Al$_5$GaTiSc in P4/mmm was studied in r2SCAN, where its calculated density equals 3.82 g/cm³, its decomposition energy (negative if stable) equals 13 meV per atom, its atomisation energy per atom equals 4.14 eV/atom and its total density of states (TDOS) at E$_F$ equals 0.35 per eV per atom. KFe2P2 in I4/mmm was studied in r2SCAN, where its calculated density equals 3.61 g/cm³, its decomposition energy (negative if stable) equals -53 meV per atom and its atomisation energy per atom equals 3.89 eV/atom. BaPbSi2O6 in Cmcm was studied in r2SCAN, where its calculated density equals 5.26 g/cm³, its decomposition energy (negative if stable) equals -18 meV per atom and its atomisation energy per atom equals 5.95 eV/atom. InMnRb$_6$O$_6$ in P2$_1$ was studied in r²SCAN+U, where its calculated density equals 4.33 g/cm³ and its decomposition energy (negative if stable) equals 15 meV per atom. Within r2SCAN, AuTlS in Cmce is found to have a calculated density of 9.22 g/cm³, a decomposition energy (negative if stable) of 41 meV per atom and an atomisation energy per atom of 3.12 eV/atom. Within r2SCAN, InZnCsTe$_3$ in C2/c is found to have a calculated density of 4.97 g/cm³, a decomposition energy (negative if stable) of 1 meV per atom and an atomisation energy per atom of 2.71 eV/atom. Within r2SCAN, In$_2$AgLa$_3$Se$_8$ in Cmc2$_1$ is found to have a calculated density of 6.30 g/cm³, a decomposition energy (negative if stable) of 23 meV per atom and an atomisation energy per atom of 4.35 eV/atom. Within r2SCAN, Be$_5$Ti$_4$Si$_3$ in P2 is found to have a calculated density of 3.79 g/cm³, a decomposition energy (negative if stable) of 30 meV per atom, an atomisation energy per atom of 4.82 eV/atom and a total density of states (TDOS) at E$_F$ of 0.41 per eV per atom. molybdenum diboride (MoB$_2$) in R$\bar{3}$m was studied in PBEsol, where its calculated density equals 7.32 g/cm³, its decomposition energy (negative if stable) equals 50 meV per atom and its total density of states (TDOS) at E$_F$ equals 0.28 per eV per atom. In experiments on MoB2 (AlB2 type, P6/mmm), the density is 7780 kg/m³. W$_3$HfO$_8$ in P3m1 was studied in r²SCAN+U, where its calculated density equals 10.25 g/cm³. Within r2SCAN, Rh$_2$Co$_4$O$_9$ in P$\bar{3}$c1 is found to have a calculated density of 7.08 g/cm³, a decomposition energy (negative if stable) of 55 meV per atom and an atomisation energy per atom of 4.84 eV/atom. dimolybdenum phosphide (Mo$_2$P) in P$\bar{6}$2m was studied in r2SCAN, where its calculated density equals 8.68 g/cm³, its decomposition energy (negative if stable) equals 166 meV per atom and its total density of states (TDOS) at E$_F$ equals 0.72 per eV per atom. Within r2SCAN, Pt5SbSe3 in Pc is found to have a calculated density of 12.65 g/cm³, a decomposition energy (negative if stable) of 20 meV per atom, an atomisation energy per atom of 4.65 eV/atom and a total density of states (TDOS) at E$_F$ of 0.34 per eV per atom. Within r2SCAN, AlSb2O6 in P42/mnm is found to have a calculated density of 5.99 g/cm³, a decomposition energy (negative if stable) of 149 meV per atom, an atomisation energy per atom of 4.75 eV/atom and a total density of states (TDOS) at E$_F$ of 0.21 per eV per atom. Al$_{15}$Mg$_2$Ho$_2$Ca in R$\bar{3}$m was studied in r2SCAN, where its calculated density equals 3.71 g/cm³ and its total density of states (TDOS) at E$_F$ equals 0.31 per eV per atom. Os$_2$ReSc$_3$Ge$_2$B in Amm2 was studied in r2SCAN, where its calculated density equals 10.57 g/cm³, its decomposition energy (negative if stable) equals 49 meV per atom, its atomisation energy per atom equals 6.18 eV/atom and its total density of states (TDOS) at E$_F$ equals 0.61 per eV per atom.